Relaxed structures from a DFT study of these cases:
- tetrakis(dimethylamido)hafnium adsorbed on a full inhibitor layer of (dimethylamino)trimethylsilane (bound by SiMe3(NMe2) → SiMe3(NMe2)*; 0.9 per nm²) on amorphous Al2O3 with 7.2 F per nm²
- the reaction Hf(NMe2)4 → Hf(NMe2)3* + NMe2* (Hf(NMe2)4 = tetrakis(dimethylamido)hafnium) at a full inhibitor layer of (dimethylamino)trimethylsilane (bound by SiMe3(NMe2) → SiMe3(NMe2)*; 0.9 per nm²) on amorphous Al2O3 with 7.2 F per nm²
- the reaction [C5H15NSi]* + Hf(NMe2)4 → [C5H15NSi]·Hf(NMe2)4 (Hf(NMe2)4 = tetrakis(dimethylamido)hafnium) at a full inhibitor layer of (dimethylamino)trimethylsilane (bound by SiMe3(NMe2) → SiMe3(NMe2)*; 0.9 per nm²) on amorphous Al2O3 with 7.2 F per nm²

They can include metastable forms and reference structures, such as a clean host or a free molecule. Learned potentials proposed many of the starting structures, and made any amorphous part.

A slab (Al36C13F8H45HfN5O53Si), relaxed in r2SCAN+rVV10 with the first 52 atoms held:
162
Lattice="10.3634 0 0 -0.0736 10.699 0 0 0 30" pbc="T T F"
H 0.559 4.656 6
H 9.607 0.713 6.199
H 5.632 10.403 6.731
O 0.467 5.129 6.829
O 9.748 10.666 6.761
H 9.216 6.821 7.071
O 5.081 10.394 7.52
H 5.85 3.325 7.611
H 1.074 0.032 7.696
O 8.667 6.339 7.703
O 9.895 2.857 7.856
O 7.309 9.059 7.923
O 7.394 1.112 8.008
O 5.21 2.731 8.013
O 2.407 3.369 8.13
Al 9.449 4.684 8.081
Al 1.776 5.05 8.104
O 2.843 6.349 8.106
Al 8.641 10.293 8.097
O 1.708 0.529 8.281
Al 1.059 2.227 8.485
Al 5.694 1.061 8.626
O 7.882 4.029 8.639
O 9.609 8.793 8.656
Al 8.473 2.212 8.85
Al 5.698 9.097 8.78
Al 8.071 7.672 8.858
O 3.776 9.044 9.201
Al 3.864 3.176 9.336
O 0.419 4.942 9.326
O 9.387 0.712 9.424
Al 3.141 7.388 9.432
O 4.031 1.361 9.509
O 6.329 7.542 9.528
Al 2.936 10.63 9.5
O 5.972 10.427 9.972
Al 6.879 4.149 10.114
O 0.801 2.328 10.245
O 5.134 4.168 10.174
Al 10.305 8.272 10.16
O 1.593 7.613 10.329
O 9.011 7.104 10.36
O 7.605 2.534 10.503
O 2.728 4.054 10.619
Al 0.226 0.58 10.739
O 4.096 6.629 10.674
Al 0.954 4.024 10.781
O 1.936 10.629 10.955
O 7.274 5.504 11.122
Al 5.875 6.843 11.183
O 9.971 9.604 11.252
Al 4.009 4.947 11.604
Al 8.88 5.947 11.702
Al 5.895 10.09 11.684
O 10.07 4.614 11.886
Al 8.136 1.836 12.04
Al 1.978 7.232 12.04
O 9.817 1.27 12.225
O 6.343 8.375 12.215
O 7.024 0.551 12.472
O 2.476 5.624 12.53
O 5.213 5.712 12.644
O 0.295 7.425 12.657
Al 2.606 10.424 12.69
O 4.466 10.544 12.668
Al 10.072 9.134 12.904
O 2.757 8.525 12.967
O 8.059 3.245 13.094
O 2.317 1.423 13.341
O 5.23 2.488 13.295
O 8.61 5.894 13.527
O 0.898 10.181 13.582
Al 0.467 1.206 13.744
Al 9.57 4.267 13.699
Al 5.755 0.688 13.945
F 0.462 3.017 13.894
O 8.835 8.499 13.945
Al 7.049 8.487 13.968
Al 3.632 2.337 14.058
Al 6.649 3.158 14.181
Al 2.26 5.23 14.273
Al 5.117 5.94 14.379
Al 9.96 6.963 14.372
O 0.547 5.435 14.482
O 3.251 3.901 14.576
Al 2.732 8.155 14.712
O 6.601 9.994 14.7
O 3.459 6.546 14.845
O 6.478 7.042 14.802
O 9.545 1.202 15.029
O 6.177 4.638 14.988
F 4.296 1.056 15.075
O 6.851 1.678 15.06
Al 7.677 5.632 15.202
F 1.036 7.877 15.162
O 8.719 4.079 15.377
Al 7.954 0.402 15.65
F 3.331 9.398 15.586
F 8.953 6.701 15.872
Al 9.423 2.635 16.146
F 8.399 9.86 16.639
F 0.514 2.988 16.851
H 5.633 2.991 17.036
H 5.2 8.581 16.97
F 8.313 1.755 17.125
H 3.916 5.848 17.232
H 7.217 5.193 17.265
H 6.047 6.548 17.528
H 2.749 4.643 17.781
H 5.274 10.14 17.782
H 4.302 2.198 17.871
H 6.642 9.017 17.889
C 5.551 9.076 17.889
C 5.222 2.771 18.024
C 6.827 5.954 17.999
C 3.545 5.319 18.112
H 7.671 6.603 18.247
H 3.052 8.23 18.248
H 5.933 2.12 18.536
H 3.106 6.061 18.778
H 8.497 8.868 18.808
Si 4.843 4.32 19
H 7.819 3.745 19.096
H 9.781 7.701 19.13
N 4.985 8.485 19.08
C 3.552 8.67 19.126
H 3.279 9.738 19.135
N 6.335 5.284 19.184
C 9.058 8.384 19.609
C 7.432 4.512 19.785
H 8.247 5.189 20.049
H 3.124 8.205 20.018
H 5.098 0.224 20.11
H 9.646 9.169 20.112
N 8.192 7.687 20.537
H 3.297 3.259 20.559
C 4.195 3.871 20.681
H 7.09 4.007 20.688
Hf 6.151 7.95 20.672
H 6.402 1.128 20.9
C 5.625 0.358 21.056
H 3.926 4.775 21.231
H 4.899 3.295 21.284
H 9.702 6.419 21.328
N 6.113 9.813 21.512
C 8.957 7.167 21.65
H 4.911 0.777 21.785
N 5.21 6.952 22.195
H 9.514 7.963 22.17
H 3.708 8.415 22.345
H 6.569 5.361 22.416
H 8.314 6.682 22.389
H 7.685 10.666 22.659
C 6.824 9.986 22.761
C 4.074 7.536 22.879
C 5.766 5.86 22.964
H 3.242 6.819 22.964
H 7.206 9.029 23.132
H 5.011 5.094 23.192
H 6.172 10.401 23.545
H 6.175 6.201 23.93
H 4.332 7.857 23.9

A molecule (C13H39HfN5Si), relaxed in r2SCAN+rVV10:
59
C13H39HfN5Si
Si -1.592 -2.407 0.315
C -3.138 -1.885 -0.579
H -4.006 -2.189 0.013
H -3.183 -0.806 -0.713
H -3.23 -2.361 -1.557
C -1.544 -4.282 0.313
H -1.398 -4.692 -0.689
H -2.5 -4.663 0.68
H -0.763 -4.689 0.958
C -1.603 -1.813 2.078
H -0.646 -1.983 2.574
H -2.373 -2.355 2.633
H -1.824 -0.748 2.15
C -0.288 -1.855 -1.998
N -0.136 -1.79 -0.532
C 1.045 -2.586 -0.154
H -0.433 -2.886 -2.351
H 0.608 -1.447 -2.471
H -1.143 -1.258 -2.31
H 0.979 -3.617 -0.524
H 1.151 -2.612 0.931
H 1.944 -2.141 -0.581
Hf 0.478 0.774 -0.011
C 3.121 -0.076 -1.704
N 1.852 0.584 -1.53
C 1.623 1.54 -2.596
H 3.132 -0.746 -2.581
H 3.935 0.651 -1.854
H 3.386 -0.676 -0.831
H 1.497 1.051 -3.576
H 2.456 2.254 -2.688
H 0.722 2.134 -2.41
C 0.475 0.761 3.089
N 1.043 0.209 1.881
C 2.28 -0.477 2.169
H 1.184 1.433 3.597
H -0.42 1.346 2.87
H 0.195 -0.022 3.811
H 2.777 -0.807 1.253
H 2.13 -1.37 2.799
H 2.989 0.173 2.707
C 0.106 3.916 -0.178
N 0.779 2.781 0.405
C 1.969 3.221 1.102
H -0.788 3.604 -0.719
H 0.752 4.463 -0.888
H -0.201 4.647 0.588
H 2.489 2.377 1.56
H 2.681 3.726 0.428
H 1.729 3.94 1.903
C -1.969 1.34 -1.896
N -1.48 1.14 -0.552
C -2.43 1.638 0.418
H -1.241 1.002 -2.637
H -2.907 0.793 -2.087
H -2.183 2.402 -2.104
H -2.031 1.558 1.433
H -2.674 2.699 0.25
H -3.381 1.082 0.395

A molecule (C13H39HfN5Si), relaxed in r2SCAN+rVV10:
59
C13H39HfN5Si
Si -1.82 0.786 1.825
C -2.341 -0.912 1.21
H -2.184 -1.641 2.006
H -3.405 -0.917 0.961
H -1.818 -1.298 0.329
C -1.084 0.652 3.53
H -1.808 0.151 4.178
H -0.876 1.63 3.967
H -0.166 0.065 3.541
C -3.36 1.843 1.967
H -3.138 2.852 2.323
H -4.036 1.384 2.693
H -3.905 1.932 1.026
C -0.05 -3 -2.209
N 0.777 -2.237 -1.3
C 1.931 -3.028 -0.922
H -0.339 -3.965 -1.764
H 0.473 -3.235 -3.151
H -0.962 -2.457 -2.451
H 1.636 -3.997 -0.49
H 2.537 -2.508 -0.178
H 2.575 -3.248 -1.789
Hf 0.508 -0.311 -0.601
C 3.512 0.365 -0.99
N 2.139 0.79 -1.163
C 2.067 1.96 -2.01
H 3.993 0.143 -1.955
H 4.116 1.144 -0.499
H 3.57 -0.533 -0.375
H 2.545 1.79 -2.988
H 2.572 2.824 -1.552
H 1.03 2.245 -2.202
C 0.641 -2.204 1.926
N 1.057 -0.956 1.328
C 2.175 -0.418 2.072
H 0.198 -2.07 2.929
H -0.091 -2.715 1.299
H 1.494 -2.889 2.057
H 2.572 0.484 1.604
H 3.001 -1.148 2.133
H 1.919 -0.168 3.119
C -1.33 2.527 -0.232
N -0.668 1.586 0.694
C 0.387 2.344 1.399
H -2.164 2.056 -0.742
H -0.619 2.857 -0.991
H -1.694 3.413 0.303
H 0.884 1.717 2.131
H 1.13 2.689 0.676
H -0.029 3.223 1.911
C -0.455 0.057 -3.268
N -1.059 0.014 -1.944
C -2.49 0.03 -2.079
H 0.634 -0.057 -3.217
H -0.824 -0.751 -3.919
H -0.663 1.011 -3.78
H -2.988 0.045 -1.109
H -2.84 0.909 -2.646
H -2.865 -0.854 -2.624
